crystal	system	method	remark	initial-state ΔBE(Zn 1s) vs. the Zn mean in the defect-free film [eV]	Zn 1s binding energy shift without final-state effects, relative to the same atom in the absence of the defect [eV]
amorphous Ga-Zn oxide (Ga:Zn = 1:5)	Zn atom (bonded to 4 O; 3.46 Å from the defect) at an O vacancy (charge +2; the missing O was bonded to 1 Ga and 3 Zn; nearest metals Zn at 2.3 Å, Zn at 2.4 Å, Zn at 2.5 Å, Ga at 3.1 Å and Zn at 3.4 Å)	r2SCAN	not checked against measurements; a learned potential made the glass; includes a lasting rearrangement of the glass; without the cell's charged background, about 0.2 eV higher per unit of positive charge; with the core hole its sign may differ	0.16	-0.12
amorphous Ga-Zn oxide (Ga:Zn = 1:2)	Zn atom (bonded to 4 O; to 3 O without the defect; 3.68 Å from the defect) at interstitial H (charge -1; as H on metal; nearest metals Ga at 1.7 Å, Zn at 1.7 Å, Ga at 2.6 Å, Zn at 2.9 Å and Zn at 3.3 Å)	r2SCAN	not checked against measurements; a learned potential made the glass; usually not the lowest form at this charge; without the cell's charged background, about 0.2 eV higher per unit of positive charge; with the core hole its sign may differ	-0.13	-0.55
amorphous In-Zn-O with In:Zn = 1:3	Zn atom (bonded to 3 O and 1 H; to 4 O without the defect; 1.93 Å from the defect) at an O vacancy holding two H (charge 0; as two H on metals; the missing O was bonded to 1 In and 3 Zn; nearest metals In at 2.0 Å, Zn at 2.1 Å, Zn at 2.1 Å, Zn at 2.3 Å and In at 3.3 Å)	r2SCAN	not checked against measurements; a learned potential made the glass; with the core hole its sign may differ	0.51	0.67
amorphous Ga-Zn-O with Ga:Zn = 1:1	Zn atom (bonded to 5 O; 3.94 Å from the defect) at an O vacancy (charge 0; the missing O was bonded to 2 Ga and 1 Zn; nearest metals Ga at 1.5 Å, Ga at 1.6 Å, Zn at 2.3 Å, Zn at 3.3 Å and Ga at 3.6 Å)	r2SCAN	not checked against measurements; a learned potential made the glass; with the core hole its sign may differ	0.34	0.10
amorphous In-Zn oxide (In:Zn = 1:2)	Zn atom (bonded to 4 O; 3.69 Å from the defect) at interstitial H (charge -1; as H on metal; nearest metals Zn at 1.8 Å, In at 1.9 Å, In at 2.3 Å, Zn at 2.8 Å and Zn at 3.2 Å)	r2SCAN	not checked against measurements; a learned potential made the glass; usually not the lowest form at this charge; includes a lasting rearrangement of the glass; without the cell's charged background, about 0.2 eV higher per unit of positive charge; with the core hole its sign may differ	0.02	-0.08
amorphous Ga-Zn-O with Ga:Zn = 2:1	Zn atom (bonded to 4 O; 3.63 Å from the defect) at an O vacancy with one H 3.5 Å away (charge -1; as H on metal; the missing O was bonded to 2 Ga and 1 Zn; the metals nearest to the vacant site are Ga at 1.3 Å, Ga at 1.8 Å, Zn at 2.1 Å, Ga at 3.2 Å and Ga at 3.5 Å)	r2SCAN	not checked against measurements; a learned potential made the glass; metals trap two of the electrons; without the cell's charged background, about 0.2 eV higher per unit of positive charge; with the core hole its sign may differ	0.54	0.00